Computed values

Q: What does PBEsol give for CsRbTeSe (P3m1)?
A: The cell length a is 5.711 Å and the cell length c is 6.117 Å.